DFT results

crystal	case	method	remark	result
the aqueous oxidation of the Si-Ge bond of SiH(GeH3)(OH)-GeH3 (a cluster model of SiGe) by H2SO5	3 further explicit waters, etchant at 1 mol/L, its parts already together, multistep oxidation	LC-ωPBE-D3(BJ)/SMD//B3LYP-D4	this method missed its lab check	ΔG(separated reactants → reactant complex) at 25 °C 12.8 kJ/mol; activation free energy ΔG‡ from the isolated reactants to TS1 at 25 °C (H transfer with formation of the Si-O bond) 59.6 kJ/mol; ΔG(INT1, adduct) at 25 °C relative to separated reactants 51.0 kJ/mol; free energy of the hydrogen-transfer transition state TS2 with respect to the isolated reactants at 25 °C 52.4 kJ/mol; Gibbs energy ΔG of the 2nd intermediate (addition complex) relative to the infinitely separated reactants at 25 °C 45.2 kJ/mol; Gibbs energy of the third transition state relative to the separated reactants (Si-O forms, Ge-O forms, Si-Ge breaks, O-O breaks and H transfer, 25 °C) 109.7 kJ/mol
interfacial As dangling bond backed by two Ga and one Al, with H added, in Al₂O₃ on As-terminated GaAs(001)	within GaAs at 1.0 Å from interface 2, formed by Al₂O₃ and the lower GaAs(001) surface terminated by arsenic	HISS	one site in one model; a lower structure may be missing; a nearby site is lower; a lower state of another sort isn't counted; not checked against measurements	energy gain on capture of a free H atom (positive if bound) without change of the charge state +1 0.85 eV